Calculated properties

formula; functional; remark; result
Au(001) on NbC(001) (rock salt structure); r²SCAN+rVV10; -; "interfacial work of separation 2.00 J m⁻²; work of adhesion (capped at twice the metal surface energy) 2.00 J m⁻²; wetting angle θ 64 degrees; interfacial separation 2.36 Å"
Mo(110)/Al2SiO5(101); r²SCAN+rVV10; this method failed a lab check: a work of adhesion's change between two substrates; "interfacial work of separation 1.20 J m⁻²; work of adhesion (capped at twice the metal surface energy) 1.20 J m⁻²; wetting angle θ 130 degrees"
tetragonal Si3Ge(112) [diamond structure (110)]/tetragonal ZnSnP2(110) interface, coincidence cell 3; r²SCAN+rVV10; -; "interfacial work of separation 2.47 J m⁻²; shortest interatomic distance across the interface 2.27 Å; potential step due to the interface dipole 0.11 eV"
I4/mmm WSi2(110) on Pnma Cr3C(010); r²SCAN+rVV10; -; "interfacial work of separation 5.54 J m⁻²; shortest interatomic distance across the interface 2.30 Å; contact potential difference V_CPD -0.44 eV"
cubic CdS(110)/orthorhombic BaSiO3(001) interface; r²SCAN+rVV10; -; "interfacial work of separation 0.49 J m⁻²; shortest interatomic distance across the interface 2.21 Å; interfacial dipole shift 1.79 eV"
P21/m MoTe2(001) on I-42d CdSiAs2(110); r²SCAN+rVV10; this method failed a lab check: work of separation; interfacial work of separation 0.28 J m⁻²
tetragonal Zr2Ni(101)/hexagonal Pd2Ge(10-10) interface; r²SCAN+rVV10; -; "interfacial work of separation 3.85 J m⁻²; shortest interatomic distance across the interface 2.41 Å; contact potential difference V_CPD -1.12 eV"
F-43m InSb(100) on P-3m1 La2O3(0001); r²SCAN+rVV10; -; "interfacial work of separation 0.57 J m⁻²; shortest interatomic distance across the interface 2.17 Å; interfacial dipole shift 0.87 eV"